DFT results

DD-PBE0 on HSE06 geometries run on sapphire (Al2O3), Ca_Al-C_Al associate, charge -3, spin 1/2, about C1 symmetry finished: net spin on all the Al atoms = 0.04 electrons, net spin on all the C atoms = 0.74 electrons, net spin on all the Ca atoms = 0.00 electrons, net spin on all the O atoms = 0.22 electrons
PBEsol on HSE06 geometries run on w-AlN, Li_Al-Ge_Al associate, charge +1, spin 1, about C1 symmetry (remark: the ground state is unsure) finished: net spin on all the Al atoms = 0.04 electrons, net spin on all the Ge atoms = 0.00 electrons, net spin on all the Li atoms = 0.06 electrons, net spin on all the N atoms = 1.90 electrons